Simulation summary

A complex of Al on a lattice site and a single vacancy in c-Si (charge -2, spin 1/2, about C2h symmetry, nucleus: Si with 4 Si at 2.35 to 2.36 Å, 3.98 Å from the atom with the most spin, mean of 4 alike) was studied in HSE (remark: the isotropic part lacks core polarization), where its A_iso(²⁹Si) equals -7.71 MHz and its anisotropic part b of the silicon-29 hyperfine interaction (where A∥ = a + 2b) equals -2.39 MHz.
Within PBEsol on HSE06 geometries, a Nb-for-Si substitution in low quartz (SiO2) (charge 0, spin 1/2, about C2 symmetry, nucleus: Si with 4 O at 1.61 Å, 3.22 Å from the atom with the most spin, mean of 2 alike) (remark: the isotropic part lacks core polarization) is found to have an A_iso(²⁹Si) of -3.78 MHz and an anisotropic part b of the silicon-29 hyperfine interaction (where A∥ = a + 2b) of -0.83 MHz.
Within HSE, a vacancy of N in β-Si3N4 in P63/m (charge +2, spin 1/2, on the N site with 3 Si at a mean 1.73 Å, about Cs symmetry, nucleus: Si with 3 N at 1.68 Å, 3.5 Å from the atom with the most spin) (remark: this charge is never the stable one; the isotropic part lacks core polarization) is found to have an A_iso(²⁹Si) of -76.8 MHz and an anisotropic part b of the silicon-29 hyperfine interaction (where A∥ = a + 2b) of -12.4 MHz.
Within r2SCAN on HSE06 geometries, P on C's site next to a vacancy of C in 4H-SiC in P63mc (4H polytype, charge 0, spin 1/2, on the hexagonal site of C and the quasi-cubic site of C, about Cs symmetry, nucleus: Si with 4 C at 1.88 to 1.89 Å, 3.11 Å from the atom with the most spin, mean of 2 alike) (remark: this charge is never the stable one; the isotropic part lacks core polarization) is found to have an A_iso(²⁹Si) of -9.99 MHz and an anisotropic part b of the silicon-29 hyperfine interaction (where A∥ = a + 2b) of -0.74 MHz.
Within DD-PBE0 on HSE06 geometries, a complex of an O monovacancy and a Si monovacancy in orthorhombic Si2N2O in Cmc21 (charge -1, spin 1/2, about C1 symmetry, nucleus: Si with 1 O at 1.64 Å and 3 N at 1.69 to 1.76 Å, 1.69 Å from the atom with the most spin) (remark: the isotropic part lacks core polarization) is found to have an A_iso(²⁹Si) of 34.5 MHz and an anisotropic part b of the silicon-29 hyperfine interaction (where A∥ = a + 2b) of -2.39 MHz.